First-principles data

Q: What does LAK on r2SCAN geometries give for a Zn atom (bonded to 4 O; 2.95 Å from the defect) at an O vacancy (charge +2; the missing O was bonded to 1 In and 3 Zn; nearest metals Zn at 2.3 Å, In at 2.4 Å, Zn at 2.8 Å, Zn at 2.9 Å and Zn at 3.0 Å) in amorphous indium zinc oxide with an atomic In:Zn ratio of 1:2 (remark: such values missed their lab check; a learned potential made the glass; the sign means little, as η is near 1)?
A: The ⁶⁷Zn quadrupolar coupling constant C_Q is 24.4 MHz.

Task: estimate the LAK on r2SCAN geometries result for a Zn atom (bonded to 4 O; to 3 O without the defect; 2.19 Å from the defect) at interstitial H (charge -1; as a hydroxyl; nearest metals Zn at 2.2 Å, Zn at 2.3 Å, Ga at 2.4 Å, Ga at 2.5 Å and Zn at 2.6 Å) in amorphous gallium zinc oxide with an atomic Ga:Zn ratio of 1:1 (remark: such values missed their lab check; a learned potential made the glass; metals trap two of the electrons; includes a lasting rearrangement of the glass; the sign means little, as η is near 1).
Answer: ⁶⁷Zn quadrupolar coupling constant C_Q 11.8 MHz

Task: estimate the DFT-r2SCAN result for a Zn atom (neighbours O at 1.92, 1.95 and 1.96 Å; H at 1.57 Å; nearest metal Zn at 2.93 Å; 1.57 Å from the defect) at interstitial H (charge -1; as H on metal; nearest metals Zn at 1.6 Å, Zn at 1.7 Å, Zn at 2.8 Å, Zn at 3.1 Å and Zn at 3.2 Å) in amorphous gallium zinc oxide with an atomic Ga:Zn ratio of 1:5 (remark: such values missed their lab check; a learned potential made the glass; usually not the lowest form at this charge; includes a lasting rearrangement of the glass).
Answer: ⁶⁷Zn quadrupolar coupling constant C_Q -14.1 MHz and quadrupolar asymmetry parameter ηQ 0.39

Task: estimate the LAK on r2SCAN geometries result for a Zn atom (bonded to 4 O; 3.11 Å from the defect) at an O vacancy holding one H (charge +1; as H on metal; the missing O was bonded to 2 In and 2 Zn; nearest metals In at 1.9 Å, Zn at 2.0 Å, Zn at 2.2 Å, In at 3.0 Å and Ga at 3.0 Å) in amorphous In-Ga-Zn oxide (In:Ga:Zn = 1:1:4) (remark: such values missed their lab check; a learned potential made the glass).
Answer: ⁶⁷Zn quadrupolar coupling constant C_Q 16.4 MHz

Q: What does HSE06 on r2SCAN geometries give for a Zn atom (neighbours O at 1.97, 1.98 and 2.01 Å; H at 1.78 Å; nearest metal Zn at 3.00 Å; 1.78 Å from the defect) at an O vacancy with one H 2.7 Å away (charge -1; as H on metal; the missing O was bonded to 3 In and 1 Zn; the metals nearest to the vacant site are In at 1.5 Å, In at 2.1 Å, Zn at 2.2 Å, In at 2.4 Å and In at 3.7 Å) in amorphous indium zinc oxide with an atomic In:Zn ratio of 2:1 (remark: such values missed their lab check; a learned potential made the glass; it may ionize in a larger cell; metals trap two of the electrons, and in HSE06 such forms are almost never as stable as charge +1)?
A: The ⁶⁷Zn quadrupolar coupling constant C_Q is 23.4 MHz and the quadrupolar asymmetry parameter ηQ is 0.45.

Task: estimate the HSE06 on r2SCAN geometries result for a Zn atom (bonded to 4 O; 2.41 Å from the defect) at interstitial H (charge -1; as a hydroxyl; nearest metals Zn at 2.4 Å, Zn at 2.5 Å, Zn at 2.6 Å, Zn at 2.7 Å and In at 2.8 Å) in a-In–Ga–Zn–O with cation ratio In:Ga:Zn = 1:1:2 (remark: such values missed their lab check; a learned potential made the glass; it may ionize in a larger cell; metals trap two of the electrons, and in HSE06 such forms are almost never as stable as charge +1).
Answer: ⁶⁷Zn quadrupolar coupling constant C_Q -32.3 MHz

Q: What does HSE06 on r2SCAN geometries give for a Zn atom (bonded to 3 O; to 4 O without the defect; 2.47 Å from the defect) at an O vacancy holding one H (charge +1; as H on metal; the missing O was bonded to 1 Ga and 3 Zn; nearest metals Zn at 1.7 Å, Zn at 2.3 Å, Zn at 2.5 Å, Zn at 2.6 Å and Ga at 3.3 Å) in amorphous gallium zinc oxide with an atomic Ga:Zn ratio of 1:2 (remark: such values missed their lab check; a learned potential made the glass; includes a lasting rearrangement of the glass)?
A: The ⁶⁷Zn quadrupolar coupling constant C_Q is 48.9 MHz.

Q: What does HSE06 on r2SCAN geometries give for a Zn atom (neighbours O at 1.84, 1.85 and 1.96 Å; nearest metal Zn at 2.96 Å; 2.01 Å from the defect) at an O vacancy (charge +2; the missing O was bonded to 1 Ga and 3 Zn; nearest metals Zn at 2.0 Å, Zn at 2.0 Å, Ga at 2.2 Å, Zn at 2.8 Å and Ga at 3.0 Å) in a-In–Ga–Zn–O with cation ratio In:Ga:Zn = 1:3:6 (remark: such values missed their lab check; a learned potential made the glass; includes a lasting rearrangement of the glass)?
A: The ⁶⁷Zn quadrupolar coupling constant C_Q is 55.2 MHz and the quadrupolar asymmetry parameter ηQ is 0.56.

Q: What does DFT-r2SCAN give for a Zn atom (bonded to 4 O; to 5 O without the defect; 2.81 Å from the defect) at an O vacancy holding two H (charge +2; as one H on metal and a hydroxyl; the missing O was bonded to 3 In; nearest metals In at 2.0 Å, In at 2.3 Å, In at 2.7 Å, Zn at 2.8 Å and In at 3.5 Å) in amorphous indium zinc oxide with an atomic In:Zn ratio of 5:1 (remark: such values missed their lab check; a learned potential made the glass)?
A: The ⁶⁷Zn quadrupolar coupling constant C_Q is 17.0 MHz and the quadrupolar asymmetry parameter ηQ is 0.55.

Task: estimate the HSE06 on r2SCAN geometries result for a Zn atom (bonded to 4 O; to 5 O without the defect; 2.42 Å from the defect) at an O vacancy (charge 0; the missing O was bonded to 4 Zn; nearest metals Zn at 1.7 Å, Zn at 1.7 Å, Zn at 1.8 Å, Zn at 2.4 Å and Zn at 3.2 Å) in amorphous indium zinc oxide with an atomic In:Zn ratio of 1:5 (remark: such values missed their lab check; a learned potential made the glass).
Answer: ⁶⁷Zn quadrupolar coupling constant C_Q 40.7 MHz

Task: estimate the DFT-r2SCAN result for a Zn atom (bonded to 5 O; 3.87 Å from the defect) at interstitial H (charge +1; as a hydroxyl; nearest metals Zn at 2.2 Å, In at 2.5 Å, Zn at 2.5 Å, In at 2.5 Å and In at 2.6 Å) in a-In–Ga–Zn–O with cation ratio In:Ga:Zn = 5:1:6 (remark: such values missed their lab check; a learned potential made the glass; the sign means little, as η is near 1).
Answer: ⁶⁷Zn quadrupolar coupling constant C_Q -19.7 MHz and quadrupolar asymmetry parameter ηQ 0.92

Task: estimate the DFT-r2SCAN result for a Zn atom (bonded to 4 O; 2.95 Å from the defect) at an O vacancy holding two H (charge +2; as one H on metal and a hydroxyl; the missing O was bonded to 3 In; nearest metals In at 1.9 Å, In at 2.3 Å, In at 2.7 Å, Zn at 3.3 Å and Zn at 3.4 Å) in amorphous In-Zn oxide (In:Zn = 1:1) (remark: such values missed their lab check; a learned potential made the glass; includes a lasting rearrangement of the glass).
Answer: ⁶⁷Zn quadrupolar coupling constant C_Q 49.4 MHz and quadrupolar asymmetry parameter ηQ 0.15

Q: What does LAK on r2SCAN geometries give for a Zn atom (bonded to 4 O at 1.93 to 2.05 Å) in amorphous indium zinc oxide with an atomic In:Zn ratio of 1:3 (pristine, quenched model 5) (remark: such values missed their lab check; a learned potential made the glass; the sign means little, as η is near 1)?
A: The ⁶⁷Zn quadrupolar coupling constant C_Q is 21.4 MHz.

Q: What does DFT-r2SCAN give for a Zn atom (bonded to 4 O; to 5 O without the defect; 2.75 Å from the defect) at interstitial H (charge -1; as H on metal; nearest metals Zn at 1.6 Å, Zn at 1.7 Å, Zn at 2.8 Å, Zn at 2.8 Å and Ga at 3.0 Å) in a-In–Ga–Zn–O with cation ratio In:Ga:Zn = 2:1:3 (remark: such values missed their lab check; a learned potential made the glass; usually not the lowest form at this charge)?
A: The ⁶⁷Zn quadrupolar coupling constant C_Q is -19.0 MHz and the quadrupolar asymmetry parameter ηQ is 0.30.

Task: estimate the HSE06 on r2SCAN geometries result for a Zn atom (bonded to 4 O; to 3 O without the defect; 2.50 Å from the defect) at interstitial H (charge +1; as a hydroxyl; nearest metals Ga at 2.4 Å, Zn at 2.5 Å, Zn at 2.5 Å, Ga at 2.6 Å and Ga at 2.8 Å) in amorphous Ga-Zn oxide (Ga:Zn = 5:1) (remark: such values missed their lab check; a learned potential made the glass).
Answer: ⁶⁷Zn quadrupolar coupling constant C_Q 25.2 MHz

Q: What does LAK on r2SCAN geometries give for a Zn atom (bonded to 4 O; 2.49 Å from the defect) at interstitial H (charge +1; as a hydroxyl; nearest metals Zn at 2.4 Å, Zn at 2.5 Å, Zn at 2.5 Å, In at 2.6 Å and In at 3.0 Å) in a-In–Ga–Zn–O with cation ratio In:Ga:Zn = 2:1:2 (remark: such values missed their lab check; a learned potential made the glass; includes a lasting rearrangement of the glass)?
A: The ⁶⁷Zn quadrupolar coupling constant C_Q is -17.9 MHz.

Q: What does DFT-r2SCAN give for a Zn atom (bonded to 4 O; 3.89 Å from the defect) at an O vacancy holding one H (charge -1; as H on metal; the missing O was bonded to 3 In and 1 Zn; nearest metals In at 1.6 Å, In at 2.0 Å, Zn at 2.1 Å, In at 2.7 Å and In at 3.4 Å) in amorphous In-Ga-Zn oxide (In:Ga:Zn = 5:1:3) (remark: such values missed their lab check; a learned potential made the glass; it may ionize in a larger cell; metals trap two of the electrons, and in HSE06 such forms are almost never as stable as charge +1)?
A: The ⁶⁷Zn quadrupolar coupling constant C_Q is 18.4 MHz and the quadrupolar asymmetry parameter ηQ is 0.10.

Q: What does LAK on r2SCAN geometries give for a Zn atom (bonded to 3 O; 3.98 Å from the defect) at an O vacancy holding one H (charge +1; as H on metal; the missing O was bonded to 2 Ga and 1 Zn; nearest metals Ga at 1.9 Å, Zn at 2.0 Å, Ga at 2.5 Å, Ga at 2.5 Å and Zn at 3.5 Å) in amorphous gallium zinc oxide with an atomic Ga:Zn ratio of 2:1 (remark: such values missed their lab check; a learned potential made the glass; includes a lasting rearrangement of the glass)?
A: The ⁶⁷Zn quadrupolar coupling constant C_Q is 53.2 MHz.

Task: estimate the LAK on r2SCAN geometries result for a Zn atom (bonded to 4 O; to 5 O without the defect; 3.63 Å from the defect) at interstitial H (charge +1; as a hydroxyl; nearest metals Zn at 2.4 Å, In at 2.6 Å, Zn at 2.8 Å, Ga at 3.2 Å and Ga at 3.4 Å) in a-In–Ga–Zn–O with cation ratio In:Ga:Zn = 3:2:1 (remark: such values missed their lab check; a learned potential made the glass; the sign means little, as η is near 1).
Answer: ⁶⁷Zn quadrupolar coupling constant C_Q -16.4 MHz

Q: What does DFT-r2SCAN give for a Zn atom (bonded to 5 O; 3.64 Å from the defect) at an O vacancy (charge 0; the missing O was bonded to 3 In; nearest metals In at 1.8 Å, In at 2.0 Å, In at 2.5 Å, Zn at 3.4 Å and Ga at 3.5 Å) in amorphous In-Ga-Zn oxide (In:Ga:Zn = 2:3:1) (remark: such values missed their lab check; a learned potential made the glass)?
A: The ⁶⁷Zn quadrupolar coupling constant C_Q is 9.0 MHz and the quadrupolar asymmetry parameter ηQ is 0.84.

Task: estimate the r2SCAN with semicore states result for a Zn atom (bonded to 5 O at 1.99 to 2.15 Å) in amorphous In-Ga-Zn oxide (In:Ga:Zn = 2:1:1) (defect-free, quenched sample 8) (remark: such values missed their lab check; a learned potential made the glass).
Answer: ⁶⁷Zn quadrupolar coupling constant C_Q 19.6 MHz

Task: estimate the LAK on r2SCAN geometries result for a Zn atom (bonded to 4 O; 3.40 Å from the defect) at interstitial H (charge +1; as a hydroxyl; nearest metals Ga at 2.6 Å, In at 2.7 Å, In at 2.7 Å, Ga at 3.0 Å and Zn at 3.4 Å) in amorphous-phase InGaZnO₄ (remark: such values missed their lab check; a learned potential made the glass; includes a lasting rearrangement of the glass).
Answer: ⁶⁷Zn quadrupolar coupling constant C_Q 27.9 MHz

Task: estimate the HSE06 on r2SCAN geometries result for a Zn atom (bonded to 4 O; 3.03 Å from the defect) at interstitial H (charge +1; as a hydroxyl; nearest metals Ga at 2.5 Å, In at 2.7 Å, In at 3.0 Å, Zn at 3.0 Å and Ga at 3.1 Å) in a-In–Ga–Zn–O with cation ratio In:Ga:Zn = 1:2:1 (remark: such values missed their lab check; a learned potential made the glass; the sign means little, as η is near 1).
Answer: ⁶⁷Zn quadrupolar coupling constant C_Q -19.8 MHz